{"compound": "Sr4MgV3O12", "space_group": "#139", "method": "HSE06", "largest sphere-integrated V moment magnitude [Bohr magnetons]": 0.74}
{"compound": "Mg3FeO4", "space_group": "#69", "method": "HSE06", "largest sphere-integrated Fe moment magnitude [Bohr magnetons]": 3.44}
{"compound": "Na4Ni3MnO8", "space_group": "#12", "method": "HSE06", "largest sphere-integrated Mn moment magnitude [Bohr magnetons]": 2.69, "largest sphere-integrated Ni moment magnitude [Bohr magnetons]": 1.69, "largest sphere-integrated O moment magnitude [Bohr magnetons]": 0.16}
{"compound": "Ni5S4", "space_group": "I-42m", "method": "HSE06", "largest sphere-integrated Ni moment magnitude [Bohr magnetons]": 1.22}
{"compound": "K3Na2RhF9", "space_group": "C2/m", "method": "HSE06", "largest sphere-integrated Rh moment magnitude [Bohr magnetons]": 0.62}
{"compound": "ZrNbO4", "space_group": "#65", "method": "HSE06", "largest sphere-integrated Nb moment magnitude [Bohr magnetons]": 0.49}
{"compound": "Ag5CuCl8", "space_group": "#82", "method": "HSE06", "largest sphere-integrated Cu moment magnitude [Bohr magnetons]": 0.67, "largest sphere-integrated Ag moment magnitude [Bohr magnetons]": 0.11, "largest sphere-integrated Cl moment magnitude [Bohr magnetons]": 0.10}
{"compound": "Ag2Co3F8", "space_group": "#12", "method": "HSE06", "largest sphere-integrated Co moment magnitude [Bohr magnetons]": 2.65}
{"compound": "Ra3MnSn2O9", "space_group": "P-3m1", "method": "HSE06", "largest sphere-integrated Mn moment magnitude [Bohr magnetons]": 2.77}
{"compound": "Zn2FeSbO6", "space_group": "R3", "method": "HSE06", "largest sphere-integrated Fe moment magnitude [Bohr magnetons]": 4.05, "largest sphere-integrated O moment magnitude [Bohr magnetons]": 0.10}
{"compound": "LaFeTeO6", "space_group": "#163", "method": "HSE06", "largest sphere-integrated Fe moment magnitude [Bohr magnetons]": 4.06}
{"compound": "Mg2NiCl6", "space_group": "#12", "method": "HSE06", "largest sphere-integrated Ni moment magnitude [Bohr magnetons]": 1.69}
{"compound": "RbPb2CeCl8", "space_group": "#10", "method": "HSE06", "largest sphere-integrated Ce moment magnitude [Bohr magnetons]": 0.98}
{"compound": "AgCrO4", "space_group": "#14", "method": "HSE06", "largest sphere-integrated Ag moment magnitude [Bohr magnetons]": 0.49}
{"compound": "BaCrSbO6", "space_group": "#149", "method": "HSE06", "largest sphere-integrated Cr moment magnitude [Bohr magnetons]": 1.01}
{"compound": "ScCrTeO6", "space_group": "#163", "method": "HSE06", "largest sphere-integrated Cr moment magnitude [Bohr magnetons]": 2.44}